First-principles data

revPBE gives tin-site gallium (site 1 of 3) in WSn3O8 (space group Pmmm) (16.7% Ga doping) a density of states within about 0.4 eV of the Fermi level of 0.301 states/eV per atom.